Simulation summary

## Cd8Ag5Pd3 (Pm-3m)
r2SCAN, from the optical spectrum results
Drude plasma frequency: 8.17 eV

## Li2Mg2In (R-3m), wavelength: 250, thickness: 10
PBE, from the optical spectrum results
Drude plasma frequency: 5.13 eV

## BiPtBa (P6_3/mmc), wavelength: 633, thickness: 10
PBEsol, from the optical spectrum results
Drude plasma frequency: 3.77 eV

## Pt3BaLi2P3 (P-6m2), wavelength: 532, thickness: 10
PBEsol, from the optical spectrum results
Drude plasma frequency: 4.78 eV

## Nb3B2 (P4/mbm)
r2SCAN, from the optical spectrum results
Drude plasma frequency: 4.69 eV

## Sr3Cu2O4Br2 (I4/mmm)
r2SCAN, from the optical spectrum results
Drude plasma frequency: 2.96 eV

## Sn3Cd3Lu2 (R-3m), wavelength: 633, thickness: 10
r2SCAN, from the optical spectrum results
Drude plasma frequency: 5.44 eV

## CsCl-type BeNi, wavelength: 555, thickness: 10
PBEsol, from the optical spectrum results
Drude plasma frequency: 6.57 eV

## Sn2PdLi2 (P-3m1), wavelength: 633, thickness: 10
PBEsol, from the optical spectrum results
Drude plasma frequency: 5.19 eV

## Cu2SrAs2 (I4/mmm)
r2SCAN, from the optical spectrum results
Drude plasma frequency: 6.90 eV

## ZrHg3SiTe (P4/nmm)
r2SCAN, from the optical spectrum results
Drude plasma frequency: 3.13 eV

## SnPd2Li2 (R-3m)
r2SCAN, from the optical spectrum results
Drude plasma frequency: 6.40 eV